{"compound": "LaMg₂NbN₄", "space_group": "#31", "method": "r²SCAN", "strongest infrared line [cm-1]": 639, "strongest infrared line's intensity [km/mol]": 2598, "total infrared intensity [km/mol]": 10048, "highest polar longitudinal frequency [cm-1]": 823}
{"compound": "MgCd3Te4", "space_group": "I-42m", "method": "r2SCAN+rVV10 and r2SCAN", "strongest infrared line [cm-1]": 247, "strongest infrared line's intensity [km/mol]": 381, "total infrared intensity [km/mol]": 1226, "highest polar longitudinal frequency [cm-1]": 264}
{"compound": "KSb", "space_group": "P21/c", "method": "r2SCAN+rVV10 and r2SCAN", "strongest infrared line [cm-1]": 120, "strongest infrared line's intensity [km/mol]": 26.7, "total infrared intensity [km/mol]": 127, "highest polar longitudinal frequency [cm-1]": 162}
{"compound": "Ba₂CaCuCr₂F₁₄", "space_group": "#15", "method": "r2SCAN+U and HSE06", "strongest infrared line [cm-1]": 510, "strongest infrared line's intensity [km/mol]": 817, "total infrared intensity [km/mol]": 5145, "highest polar longitudinal frequency [cm-1]": 626}
{"compound": "SiTe₂", "space_group": "#14", "method": "r2SCAN+rVV10 and r2SCAN", "strongest infrared line [cm-1]": 331, "strongest infrared line's intensity [km/mol]": 234, "total infrared intensity [km/mol]": 636, "highest polar longitudinal frequency [cm-1]": 402}
{"compound": "K₂SrP₄O₁₂", "space_group": "#82", "method": "r²SCAN", "strongest infrared line [cm-1]": 950, "strongest infrared line's intensity [km/mol]": 3481, "total infrared intensity [km/mol]": 10693, "highest polar longitudinal frequency [cm-1]": 1329}
{"compound": "beta-CsSnI₃", "method": "r2SCAN+rVV10 and r2SCAN", "strongest infrared line [cm-1]": 50, "strongest infrared line's intensity [km/mol]": 400, "total infrared intensity [km/mol]": 1495, "highest polar longitudinal frequency [cm-1]": 134}
{"compound": "Hg₃ZrS₂Cl₆", "space_group": "#14", "method": "r2SCAN+rVV10 and r2SCAN", "strongest infrared line [cm-1]": 277, "strongest infrared line's intensity [km/mol]": 512, "total infrared intensity [km/mol]": 3022, "highest polar longitudinal frequency [cm-1]": 357}
{"compound": "Ca₆N₂Te₃", "space_group": "#167", "method": "r2SCAN+rVV10 and r2SCAN", "strongest infrared line [cm-1]": 324, "strongest infrared line's intensity [km/mol]": 2491, "total infrared intensity [km/mol]": 7950, "highest polar longitudinal frequency [cm-1]": 526}
{"compound": "In2GaAlS6", "space_group": "C2/c", "method": "r²SCAN", "strongest infrared line [cm-1]": 179, "strongest infrared line's intensity [km/mol]": 704, "total infrared intensity [km/mol]": 4125, "highest polar longitudinal frequency [cm-1]": 500}
{"compound": "SrCoAs₂O₇", "space_group": "#14", "method": "r2SCAN+U and HSE06", "strongest infrared line [cm-1]": 779, "strongest infrared line's intensity [km/mol]": 591, "total infrared intensity [km/mol]": 5687, "highest polar longitudinal frequency [cm-1]": 930}
{"compound": "LuCuO₃", "space_group": "#62", "method": "r²SCAN", "strongest infrared line [cm-1]": 399, "strongest infrared line's intensity [km/mol]": 438, "total infrared intensity [km/mol]": 2627, "highest polar longitudinal frequency [cm-1]": 675}
{"compound": "MgZn2-type CrBe₂", "method": "r2SCAN and HSE06", "strongest infrared line [cm-1]": 389, "strongest infrared line's intensity [km/mol]": 217, "total infrared intensity [km/mol]": 525, "highest polar longitudinal frequency [cm-1]": 698}
{"compound": "ErMoO4Br", "space_group": "P-1", "method": "r²SCAN", "strongest infrared line [cm-1]": 728, "strongest infrared line's intensity [km/mol]": 1423, "total infrared intensity [km/mol]": 5602, "highest polar longitudinal frequency [cm-1]": 982}
{"compound": "β-PbO", "space_group": "#57", "method": "r2SCAN+rVV10 and r2SCAN", "strongest infrared line [cm-1]": 74, "strongest infrared line's intensity [km/mol]": 805, "total infrared intensity [km/mol]": 1800, "highest polar longitudinal frequency [cm-1]": 534}
{"compound": "pyrochlore Nd₂Pt₂O₇", "method": "r²SCAN", "strongest infrared line [cm-1]": 568, "strongest infrared line's intensity [km/mol]": 3644, "total infrared intensity [km/mol]": 6786, "highest polar longitudinal frequency [cm-1]": 636}
{"compound": "GaAlTe₃", "space_group": "#9", "method": "r2SCAN+rVV10 and r2SCAN", "strongest infrared line [cm-1]": 350, "strongest infrared line's intensity [km/mol]": 232, "total infrared intensity [km/mol]": 1181, "highest polar longitudinal frequency [cm-1]": 363}
{"compound": "BaMnFeF₇", "space_group": "#15", "method": "r2SCAN+U and HSE06", "strongest infrared line [cm-1]": 487, "strongest infrared line's intensity [km/mol]": 314, "total infrared intensity [km/mol]": 2740, "highest polar longitudinal frequency [cm-1]": 562}
{"compound": "Lu₆IrO₁₂", "space_group": "#148", "method": "r2SCAN and HSE06", "strongest infrared line [cm-1]": 352, "strongest infrared line's intensity [km/mol]": 5665, "total infrared intensity [km/mol]": 19075, "highest polar longitudinal frequency [cm-1]": 695}
{"compound": "hexagonal CsMgPO₄·6H₂O", "method": "r2SCAN+rVV10 and r2SCAN", "strongest infrared line [cm-1]": 3114, "strongest infrared line's intensity [km/mol]": 9872, "total infrared intensity [km/mol]": 33934, "highest polar longitudinal frequency [cm-1]": 3355}
{"compound": "AgMo(SO₄)₂", "space_group": "#12", "method": "r2SCAN+U and HSE06", "strongest infrared line [cm-1]": 978, "strongest infrared line's intensity [km/mol]": 3219, "total infrared intensity [km/mol]": 9216}
{"compound": "Ba₄SbAsO", "space_group": "#107", "method": "r2SCAN+rVV10 and r2SCAN", "strongest infrared line [cm-1]": 239, "strongest infrared line's intensity [km/mol]": 1320, "total infrared intensity [km/mol]": 3226, "highest polar longitudinal frequency [cm-1]": 288}
{"compound": "Cs2Cu3ZrF12", "space_group": "R-3m", "method": "r2SCAN and HSE06", "strongest infrared line [cm-1]": 494, "strongest infrared line's intensity [km/mol]": 1338, "total infrared intensity [km/mol]": 4257, "highest polar longitudinal frequency [cm-1]": 603}
{"compound": "Nb3O7F", "space_group": "Cm", "method": "r²SCAN", "strongest infrared line [cm-1]": 645, "strongest infrared line's intensity [km/mol]": 2790, "total infrared intensity [km/mol]": 18262, "highest polar longitudinal frequency [cm-1]": 990}
{"compound": "CuZnPdF6", "space_group": "P-31c", "method": "r2SCAN and HSE06", "strongest infrared line [cm-1]": 357, "strongest infrared line's intensity [km/mol]": 1228, "total infrared intensity [km/mol]": 2095, "highest polar longitudinal frequency [cm-1]": 495}
{"compound": "Mn(PF6)2", "space_group": "P-1", "method": "r2SCAN+U+rVV10 and HSE06", "strongest infrared line [cm-1]": 858, "strongest infrared line's intensity [km/mol]": 969, "total infrared intensity [km/mol]": 5163, "highest polar longitudinal frequency [cm-1]": 977}
{"compound": "feldspar-type SrGa₂Si₂O₈", "method": "r²SCAN", "strongest infrared line [cm-1]": 901, "strongest infrared line's intensity [km/mol]": 1500, "total infrared intensity [km/mol]": 8050, "highest polar longitudinal frequency [cm-1]": 1101}
{"compound": "FeAs2", "space_group": "Pnnm", "method": "r²SCAN", "strongest infrared line [cm-1]": 240, "strongest infrared line's intensity [km/mol]": 1126, "total infrared intensity [km/mol]": 2501, "highest polar longitudinal frequency [cm-1]": 371}
{"compound": "HfAuIn", "space_group": "F-43m", "method": "r²SCAN", "strongest infrared line [cm-1]": 161, "strongest infrared line's intensity [km/mol]": 161, "total infrared intensity [km/mol]": 272, "highest polar longitudinal frequency [cm-1]": 169}
{"compound": "Ca₃Al₂O₆", "space_group": "#139", "method": "r²SCAN", "strongest infrared line [cm-1]": 437, "strongest infrared line's intensity [km/mol]": 2394, "total infrared intensity [km/mol]": 7922, "highest polar longitudinal frequency [cm-1]": 825}
{"compound": "BeZnSn2As4", "space_group": "I-4", "method": "r²SCAN", "strongest infrared line [cm-1]": 451, "strongest infrared line's intensity [km/mol]": 510, "total infrared intensity [km/mol]": 1554, "highest polar longitudinal frequency [cm-1]": 502}
{"compound": "La3YFe4O12", "space_group": "Pm", "method": "r2SCAN+U and HSE06", "strongest infrared line [cm-1]": 267, "strongest infrared line's intensity [km/mol]": 2474, "total infrared intensity [km/mol]": 21730, "highest polar longitudinal frequency [cm-1]": 663}